compound; symmetry; method; ΔEf [eV per atom]
WTa2HfC4; Pmm2; PBEsol; -0.57
Al5CoLa; P4/mmm; r2SCAN; -0.35